Computed values

| Formula | Space group | Method | Result |
|---|---|---|---|
| Na₃Mn₂CrS₆ (sodium manganese chromium sulfide) | #12 | DFT (r2SCAN) | occupation n_3d per Mn atom 5.2; Mn 3d-band center vs. VBM (occupied states) -3.29 eV; occupation n_3d per Cr atom 4.7; Cr 3d-band center vs. VBM (occupied states) -2.34 eV; occupation n_3p per S atom 4.9; S 3p-band center vs. VBM (occupied states) -2.98 eV |
| Ti₂Ni₃Si₄ (titanium nickel silicide) | #64 | DFT (r2SCAN) | mean atoms-in-molecules (AIM) basin volume for Ti 10.1 Å³; mean atoms-in-molecules (AIM) basin volume for Ni 12.9 Å³; mean atoms-in-molecules (AIM) basin volume for Si 13.2 Å³ |
| ZrV8W3 | P3m1 | DFT (r2SCAN) | bulk modulus K 219 GPa |
| LiPaCSe | #166 | DFT (r2SCAN) | electron density-of-states effective mass 1.2 m₀; N_c at 300 K 3.5e+19 per cm³; energy of the next conduction band above the lowest one 0.63 eV; valence-band hole effective mass 1.2 m₀; hole DOS effective mass 3.5 m₀; effective density of states in the valence band at 300 K 1.7e+20 per cm³ |